gaseous RuF(CO)4⁻, singlet, anion of: tetracarbonylfluororuthenium
functional: ωB97X-D3(BJ)
Ru partial atomic charge (Hirshfeld): 0.18 e
F partial atomic charge (Hirshfeld): -0.44 e
lowest CO ligand charge (Hirshfeld): -0.19 e
highest Hirshfeld charge on any carbonyl ligand: -0.18 e

thermal ALD of RuSi on Ru/Si-terminated CsCl-type RuSi(110) from Ru(tmm)(CO)3, then SiH2Cl2, doses: 10 Pa for 2 s then 100 Pa for 10 s, with 5 s purges, tmm: trimethylenemethane
functional: a mean-field microkinetic model on rev-vdW-DF2 (worse than guessing on published processes)
remark: this model missed its lab check; the model has no sink for the precursor's carbon, so any that stays limits growth; some by-products' volatility is assumed; no growth of RuSi; that may be false, as this functional puts deposition too far uphill
net Ru loading per cycle at T = 400 °C: 0.062 atoms/nm²
net Si loading per cycle at T = 400 °C: 0.094 atoms/nm²

H/Si(110) surface, H-covered everywhere but the reaction site, reaction H2Se(g) → SeH* + H* (dissociative adsorption) at two bonded surface atoms (bare Si and bare Si), in-plane supercell area 1.25 nm²
functional: r2SCAN+rVV10
remark: not checked against measurements
ΔE_ads before reaction (negative if bound): -0.85 eV
energy of the product relative to the separated reactants: -2.89 eV

beta-Si3N4 (P63/m), P on Si's site, net spin 0 μB at charge -1 and 1 μB at charge -2
functional: r2SCAN
remark: it has rearranged away from the named sites; one charge is never the lowest (negative U); from an extrapolated curve; such barriers missed their lab check, and real ones can be far lower
electron capture barrier from Marcus theory (initial charge state -1): 0.24 eV
Marcus barrier for valence-band hole capture by the -2 charge state: 1.11 eV

isolated neutral Al–Mn atom pair, classical trajectories on the repulsive branch of the lowest potential curve found, Al impinging on stationary Mn, laboratory impact energy
functional: scalar-relativistic r2SCAN
remark: not checked against measurements
stopping cross section due to elastic nuclear collisions at 149 eV: 196 eV Å²
stopping cross section due to elastic nuclear collisions at 447 eV: 341 eV Å²
stopping cross section due to elastic nuclear collisions at 1491 eV: 520 eV Å²
stopping cross section due to elastic nuclear collisions at 4473 eV: 709 eV Å²

RuF* + * → Ru* + F* on Ru(0001), with * a surface site
functional: optB88-vdW//rev-vdW-DF2
remark: this method puts whole depositions too far uphill
surface reaction energy ΔE, each adsorbate in its own cell: 0.68 eV

gaseous GeH2(thf), name: dihydrido(tetrahydrofuran)germanium
functional: ωB97M-V//ωB97X-D3(BJ)
Ge 4p component of the MO hosting the attached electron after dissociation of the anion: 98 %
root-mean-square radius of the orbital occupied by the excess electron in the dissociated anion: 2.0 Å

gaseous Ru(CO)3(NCMe), name: (acetonitrile)tricarbonylruthenium
functional: binary-encounter-Bethe (BEB) theory on Hartree-Fock orbitals with an ωB97M-V threshold
remark: not checked against measurements; Hartree-Fock's electronic state may differ from DFT's
⟨σ_ion v⟩ for Maxwellian electrons at kT_e = 2 eV: 1e-15 m³/s
⟨σ_ion v⟩ for Maxwellian electrons at kT_e = 3 eV: 5.6e-15 m³/s
⟨σ_ion v⟩ for Maxwellian electrons at kT_e = 5 eV: 2.8e-14 m³/s
⟨σ_ion v⟩ for Maxwellian electrons at kT_e = 10 eV: 1.3e-13 m³/s

AlN(0001) fully covered by NH2 and NH3 in a 3:1 ratio, one per top Al site, reaction N-H* + HfCp2Cl2 → N-Hf(C5H5)Cl2* + CpH (with that N pulled off the surface, so that the unit has no bond to the surface; HfCp2Cl2 = dichlorobis(cyclopentadienyl)hafnium), surface cell area 1.00 nm², p = 10 Pa
functional: transition-state theory on rev-vdW-DF2//r2SCAN+rVV10
remark: this method missed its lab check on sticking probabilities; a higher saddle may lie on the way; a lower path may exist; a product has no bond to the surface, and might desorb; the polar slab has an unscreened field; with estimated vibrations
log10(net TOF / s⁻¹) at 150 °C, without competing reactions: -26.8
log10(net TOF / s⁻¹) at 250 °C, without competing reactions: -21.9
log10(net TOF / s⁻¹) at 350 °C, without competing reactions: -18.6
log10(net TOF / s⁻¹) at 450 °C, without competing reactions: -16.2

LiF(100) facet, reaction Li* + F* + Hacac(g) → Li vacancy + Li(acac)(g) + HF(g) at a top Li atom (originally bonded to 5 F), 1.18 nm² slab cell
functional: ωB97M-V//r2SCAN+rVV10
remark: r2SCAN+rVV10 missed its lab check on which materials etch
energy of the overall reaction per atom removed: 3.32 eV

V_O with 2 added H near the a-SiO2/a-InGaZnO4 interface, 0.7 Å from interface 2 on the amorphous InGaZnO4 side
functional: HISS
remark: one site in one model; one charge is only metastable; the same calculation in HSE06 missed its lab check
+2/0 CTL referenced to the VBM of amorphous InGaZnO4: 3.75 eV

gas-phase dissociative electron attachment e⁻ + GeCl3(NEtMe) → GeCl3⁻ + NEtMe
functional: r2SCAN-D4//ωB97X-D3(BJ)
remark: not checked against measurements
minimum energy thermochemically required for the reaction at 0 K: -0.99 eV